## rock-salt zinc oxide in Fm-3m, -0.8% biaxial strain parallel to (001)
GW (G0W0 from LDA) results
calculated bandgap energy: 2.6 eV
measured: unstrained ZnO (P63mc): band gap 3.3 eV (298 K)